Simulation summary

| crystal | space group | method | calculated electronic band gap [eV] |
|---|---|---|---|
| Lu2Zr2O7 | C2/m | DD-r2SCANH with spin-orbit coupling | 7.02 |